First-principles data

| Compound | Space group | System | Functional | Remark | Result |
|---|---|---|---|---|---|
| La-Ag-In compound La₅Ag₂In | I4/mcm, #140 | neutral lanthanum vacancy (V_La) (14-fold site), supercell size: 32 atoms | r²SCAN+D4 | - | electronic density of states near the Fermi level (within about 0.4 eV) 1.199 states/eV per atom |
| Fe-Co-Ni compound Fe₈Co₇Ni | I4/mmm, #139 | neutral cobalt vacancy (V_Co) (site 2 of 4), supercell size: 32 atoms | DFT-PBEsol | - | electronic density of states near the Fermi level (within about 0.4 eV) 0.885 states/eV per atom; near-E_F spin polarization -63.80 %; M_tot per cell 67.39 μ_B; largest local magnetic moment (spin contribution) 2.795 μ_B |
| palladium silver gallium fluoride PdAg₂GaF₆ | P1̄, #2 | neutral helium at an interstitial site (Heᵢ), supercell size: 30 atoms | DFT-PBEsol | doubtful: the average over energy may be far from the value at the Fermi level itself, and can even change the other way | electronic density of states near the Fermi level (within about 0.4 eV) 0.278 states/eV per atom |
| rock-salt americium phosphide | - | neutral phosphorus vacancy (V_P), supercell size: 32 atoms | DFT-PBEsol | - | electronic density of states near the Fermi level (within about 0.4 eV) 2.073 states/eV per atom; near-E_F spin polarization 97.08 %; M_tot per cell 98.94 μ_B; largest local magnetic moment (spin contribution) 5.871 μ_B |
| yttrium scandium oxide YSc₂O₄ | Cmcm, #63 | neutral interstitial oxygen (Oᵢ), supercell size: 42 atoms | DFT-PBEsol | - | electronic density of states near the Fermi level (within about 0.4 eV) 0.137 states/eV per atom |
| niobium tungsten carbide Nb₂W₅C₇ | P6̄m2, #187 | boron replacing carbon (B_C) (site 2 of 4), 4.76% B-doped | DFT-HSE06 | - | electronic density of states near the Fermi level (within about 0.4 eV) 0.310 states/eV per atom |
| Ti-W-Al compound Ti₃WAl₂ | P4/mmm, #123 | neutral helium at an interstitial site (Heᵢ), supercell size: 24 atoms | SG4 | - | electronic density of states near the Fermi level (within about 0.4 eV) 0.728 states/eV per atom |
| Ti-V-W compound TiV₅W₂ | I4/mmm, #139 | scandium replacing titanium (Sc_Ti), sublattice concentration 1/4 | DFT-HSE06 | - | electronic density of states near the Fermi level (within about 0.4 eV) 1.034 states/eV per atom |
| aluminum tantalum carbide Al₄Ta₂C₅ | C2/m, #12 | neutral carbon vacancy (V_C) (next to 3 Al and 3 Ta), supercell size: 33 atoms | DFT-PBEsol | - | electronic density of states near the Fermi level (within about 0.4 eV) 0.147 states/eV per atom |
| D024 TiPt₃ | P6₃/mmc, #194 | lithium replacing platinum (Li_Pt) (site 2 of 2), sublattice concentration 1/24 | r²SCAN-L | doubtful: the cell isn't fully relaxed | electronic density of states near the Fermi level (within about 0.4 eV) 0.565 states/eV per atom |
| Pt-Pd-Au-Ga compound PtPdAuGa | P4mm, #99 | - | OFR2 | - | electronic density of states near the Fermi level (within about 0.4 eV) 0.278 states/eV per atom |
| spinel FeV₂O₄ | - | manganese replacing vanadium (Mn_V), sublattice concentration 1/8 | DFT-PBEsol | - | electronic density of states near the Fermi level (within about 0.4 eV) 0.719 states/eV per atom; near-E_F spin polarization 83.74 %; M_tot per cell 1.868 μ_B; largest local magnetic moment (spin contribution) 3.765 μ_B |